Computed values

formula	space group	functional	remark	formation energy referenced to the Pnma phases of ScCuGa and ScAuGa [meV atom⁻¹]
Ga₄Au₃CuSc₄	Pm, monoclinic	LDA	doubtful: it includes the strain energy of another functional's geometry	5.548